Calculated properties

Compound; Space group; System; Functional; Remark; Result
bond-breaking step that turns adsorbed CH2C(C)O into adsorbed CHC(C)O plus hydrogen adatom on Al/Ru-terminated RuAl(110); -; -; RPBE//rev-vdW-DF2; -; activation energy (Ea) relative to the adsorbed reactant state 1.43 eV
hydroxylated wurtzite ZnO(0001), with 5.6 bridging OH per nm²; -; "surface Zn atom (bonded to 4 O; 1.2 Å below the adsorbate-free surface's top heavy atom; one of 4 alike) beside reacted Si2Cl6 (split into Cl5Si2 (on O) and Cl (on Zn)), coverage 0.92 per nm²"; r2SCAN ΔSCF on r2SCAN+rVV10 geometries; "its lab check passed, but had no case like this; the slab has an unscreened polarization field; the slab's own field lowers the top's lines by roughly 0.2 eV against the substrate's; other products may be lower"; "Zn 2p3/2 core-level shift with respect to the substrate line 0.38 eV; initial-state contribution to the Zn 2p3/2 core-level shift relative to the substrate peak 0.22 eV"
W(110) (clean surface); -; Cl atom (bonded to 3 W of the surface) of the adsorbed product of the step BCl3 → BCl2* + Cl*, 0.88 nm⁻² coverage; RPBE ΔSCF on r2SCAN+rVV10 geometries; "its lab check passed, but had no case like this; the product may have lower forms"; Cl 2p3/2 binding energy (referenced to the Fermi level, calibrated to one measured line) 199.68 eV
adsorbate-free TiN(100); -; "etch step *NH2 + *NH → *N + NH3(g) (NH3 forming from NH2 and a neighbouring NH; once the site has reacted with 3 HBr), 1.16 nm² surface cell"; r2SCAN+rVV10; "the initial surface may have a lower form; the reference surface relaxed to a lower form"; zero-point contribution to ΔE_rxn to the separated products -0.06 eV
In-Ga-Zn oxide (amorphous, 1:4:1 metal atomic ratio); -; "O atom (bonded to 1 In and 2 Ga; 3.92 Å from the defect) at an O vacancy holding one H (charge +1; as H on metal; the missing O was bonded to 1 In and 3 Ga; nearest metals Ga at 1.9 Å, Ga at 2.1 Å, Ga at 2.5 Å, In at 2.5 Å and Ga at 3.2 Å)"; LAK on r2SCAN geometries; "such values missed their lab check; a learned potential made the glass"; NQCC C_Q for ¹⁷O 3.79 MHz
protonolysis reaction InH2(CH3)(g) + H2(g) → InH3(g) + CH4(g); -; -; ωB97X-D3(BJ); -; "interatomic distance R(In-H) of the newly created bond in the first product 1.72 angstrom; Mayer bond index for the In-H bond formed in the first product 0.96; partial atomic charge (Hirshfeld) on In in product 1 0.45 e; length of the new hydrogen–carbon bond in the second reaction product 1.10 angstrom; BO_Mayer(H–C) of the new bond in product 2 1.00"
aqueous OH⁻ cleavage of the Si-As bond of the SiF3-AsH2 cluster, a model of arsenic-doped silicon; -; microsolvated by 3 extra waters, 1 mol/L etchant, associative route; ωB97M-V/SMD//B3LYP-D4; "this method missed its lab check; the change with temperature is unreliable"; "effective activation Gibbs energy at 80 °C (maximum rise above the lowest preceding minimum, reactants included) 50.3 kJ/mol; log10(k_Eyring/s⁻¹) per bond at 80 °C with 1 mol/L etchant 5.4"
ZnInGaO4; R3m; N on O's site, ordered model, (3 Ga + 1 Zn)-coordinated O site, neutral, 1 unpaired electron, 1e20 defects/cm³; HSE06 (partly with r2SCAN force constants) + T-matrix and Boltzmann transport; "the same calculation in r2SCAN missed its lab check; leaves out scattering by the defect's spin or reorientation; the real, disordered material conducts heat much less well"; average defect scattering rate of 1.5 THz phonons from mass contrast alone 0.00037 ns⁻¹